r2SCAN+rVV10 predicts that the reaction N-H* + WF6 → N-WF5* + HF (first ligand exchange) on β-Si3N4(10-10) with 4.5 NH2 and 4.5 NH per nm² (1.32 nm² cell) (remark: other bonds change too) has a new W-N bond length in the product of 1.78 angstrom.